Simulation summary

a lone Cu adatom on an Pt-doped Cu(100) surface (1/4 of top-layer sites substituted) was studied in transition-state theory on PBEsol with r²SCAN+rVV10's prefactor (remark: not checked against measurements; the added element's arrangement is assumed), where its k_hop per path along the easiest direction (T = 25 °C) equals 100 s⁻¹, its k_hop per path along the easiest direction (T = 100 °C) equals 14000 s⁻¹, its k_hop per path along the easiest direction (T = 250 °C) equals 3.5e+06 s⁻¹ and its k_hop per path along the easiest direction (T = 400 °C) equals 7.7e+07 s⁻¹.